Calculations on tetragonal CaPbF4 (#123) with PBEsol yield a Debye temperature from elastic constants of 308.8 K.
Calculations on tetragonal Cu2BeGeSe4 (#121) with PBEsol yield a Debye temperature from elastic constants of 298.7 K.
With PET-MAD-S 1.6+D3(BJ) (machine-learned potential), we obtain for orthorhombic ZnHg3S2Te2 (#38) a Debye temperature from elastic constants of 162.5 K.
Calculations on tetragonal GaCu2Mg (#123) with HSE06 yield a Debye temperature from elastic constants of 336.0 K.